Calculated properties

I-copper tungsten selenide by r2SCAN+rVV10 → E_form -0.37 eV/atom
LiMn₃O₄ in Cmmm, orthorhombic by r2SCAN+U → E_form -2.03 eV/atom
Tl₃AgSe₂ in P2₁/m, monoclinic by r2SCAN → E_form -0.36 eV/atom
La(NH₂)Te in Pnma, orthorhombic by r2SCAN+rVV10 → E_form -1.09 eV/atom
Mg₂NiMn₃O₈ in C2/m, monoclinic by r2SCAN → E_form -2.19 eV/atom
mercury(I) chloride in P2₁/c, monoclinic by r2SCAN+rVV10 → E_form -0.70 eV/atom; vs experiment: Hg2Cl2 (I4/mmm): formation enthalpy -265.4 kJ/mol (298 K)
Cs₃AgTeSe in R3c, rhombohedral by r2SCAN → E_form -1.04 eV/atom
Zn(CN)2 in P42nm by HSE06 → E_form 0.20 eV/atom; vs experiment: Zn(CN)2 (phase not stated): formation enthalpy 22.9 kcal/mol (single crystal, 298.15 K)
Ba₂GaTaO₆ in Cmcm, orthorhombic by r2SCAN → E_form -3.00 eV/atom
manganese germanium diarsenide in I-42d, tetragonal by r2SCAN → E_form -0.19 eV/atom
Cs₈Fe₂O₃Te₄ in P-3m1, trigonal by r2SCAN+rVV10 → E_form -1.36 eV/atom
Sr2InTaO6 in P21/m by r2SCAN → E_form -2.96 eV/atom